Computed values

formula & space group & case & theory & remark & result \\
\hline
α-cristobalite SiO2(101) surface with 4.9 single silanol groups per nm² & - & band of the O-H stretch of OH bonded to Si (one mode per cell) at the reacting site after the step Ge-O-H* + HfCl4 → Ge-O-HfCl3* + HCl (earlier: GeCl4 binds at O-H and loses Cl as HCl, then H2O replaces the grafted group's Cl with OH, releasing HCl (three times)), cell area 1.6 nm² & r²SCAN+rVV10 & such values missed their lab check in r2SCAN+rVV10; the product may have lower forms & harmonic wavenumber 3823 cm-1; anharmonic wavenumber (Morse estimate) 3636 cm-1; harmonic wavenumber with D in place of H 2784 cm-1 \\
β-Si3N4(0001) with 6.0 NH2 and 6.0 NH per nm² & - & band of the Si-N stretch of NH bonded to Hf and Si (one mode per cell) at the reacting site after the step N-Hf(NH2)(NMe2)2* + NH3 → N-Hf(NH2)2(NMe2)* + HNMe2 (earlier: Hf(NMe2)4 binds at N-H and loses NMe2 as HNMe2, then NH3 replaces the grafted group's NMe2 with NH2, releasing HNMe2), 1.5 nm² cell & r²SCAN+rVV10 & such values missed their lab check in r2SCAN+rVV10; the product may have lower forms & harmonic wavenumber 914 cm-1 \\
amorphous InGaZnO4 with 6.9 OH/nm² & - & gain peak (mostly the O-H stretch of OH bonded to Ga) in the infrared difference spectrum (after less before, reacting groups only, field normal to the surface, 20 cm-1 line width) of the step O-H* + SiMe3(NMe2) → O-SiMe3* + HNMe2, cell area 1.2 nm² & r²SCAN+rVV10 & such values missed their lab check in r2SCAN+rVV10; one small patch, and a learned potential made the glass; the product may have lower forms & harmonic wavenumber 3793 cm-1 \\
GaAs & - & Ga vacancy complexed with S substituting for As, charge 0, C3v symmetry, local vibrational mode: the only one, 2-fold degenerate & PBEsol at r²SCAN's lattice & the ground state's spin is unsure; another spin is lower in r2SCAN; may lie within the host's longitudinal optical band & harmonic wavenumber (64-site cell, one k-point) 289 cm-1 \\
otherwise H-covered Si(110) & - & gain peak (mostly the Si-H stretch of SiH bonded to Ge and two Si) in the infrared difference spectrum (after less before, reacting groups only, field normal to the surface, 20 cm-1 line width) of the step BH3(g) → BH2* + H* (at two bonded surface atoms (bare Ge and bare Ge)), 1.3 nm² cell & r²SCAN+rVV10 & the product may have lower forms & harmonic wavenumber 2154 cm-1 \\
GaN & - & Sn substituting for Ga complexed with Li substituting for Ga, charge -1, Cs symmetry, local vibrational mode: the 8th highest of 9, in a phonon gap & r2SCAN & its lab check passed, but had no case like this & harmonic wavenumber 425 cm-1; harmonic wavenumber (⁶Li in place of ⁷Li at the defect's Li) 433 cm-1 \\
monoclinic HfO2 & P21/c & S substituting for O complexed with Ba substituting for Hf, charge +4, at a 3-fold site of O, C1 symmetry, local vibrational mode: the 2nd highest of 3, mainly a stretch of O-S & RPBE at r²SCAN's lattice & its lab check passed, but had no case like this & harmonic wavenumber 896 cm-1 \\
hydroxylated (0001) surface of α-Al2O3 at a bridging OH coverage of 15.3 nm⁻² & - & band of the O-H stretch of hydrogen-bonded OH bonded to two Al (2 modes per cell) at the reacting site before the step O-H* + RuCp2 → O-Ru(C5H5)* + CpH, cell area 1.4 nm² & rev-vdW-DF2 & such values missed their lab check in r2SCAN+rVV10 & harmonic wavenumber (intensity-weighted mean) 3428 cm-1 \\
adsorbate-free Ru(0001) & - & band of the antisymmetric C-H stretch of CH2 bonded to O and Ru (one mode per cell) at the reacting site after the step OMe* → H2C=O* + H* (earlier: OMe is adsorbed alone), cell area 1.0 nm² & rev-vdW-DF2 & such values missed their lab check in r2SCAN+rVV10; the product may have lower forms & harmonic wavenumber 2965 cm-1 \\
cubic Y2O3 & - & Si substituting for Y complexed with Ca substituting for Y, charge +1, C1 symmetry, local vibrational mode: the highest of 4, mainly a stretch of O-Si & r2SCAN & its lab check passed, but had no case like this & harmonic wavenumber 806 cm-1; harmonic wavenumber (³⁰Si in place of ²⁸Si at the defect's Si) 794 cm-1; harmonic wavenumber (¹⁸O in place of ¹⁶O at an O 1.67 Å from the defect's Si) 795 cm-1 \\
adsorbate-free Ir(111) & - & band of the Ir-F stretch of F bonded to Ir (one mode per cell) at the reacting site after the step MoF6 → MoF5* + F*, cell area 1.0 nm² & rev-vdW-DF2 & such values missed their lab check in r2SCAN+rVV10; the product may have lower forms & harmonic wavenumber 528 cm-1 \\
adsorbate-free Rh(111) & - & band of the C-H stretch of CH bonded to two C and Rh (the higher in wavenumber of 2 such; 4 modes per cell) at the reacting site after the step RuCp2 → Ru(C5H5)* + C5H5*, cell area 1.0 nm² & rev-vdW-DF2 & such values missed their lab check in r2SCAN+rVV10; the product may have lower forms & harmonic wavenumber (intensity-weighted mean) 3085 cm-1 \\
Mo(110), with half a layer of O in threefold hollows (2×1) & - & band of the rock of CH3 bonded to N (the highest in wavenumber of 4 such; one mode per cell) at the reacting site after the step SiMe3(NMe2) → SiMe3* + NMe2*, 1.1 nm² cell & PBEsol & such values missed their lab check in r2SCAN+rVV10; the product may have lower forms & harmonic wavenumber 1162 cm-1 \\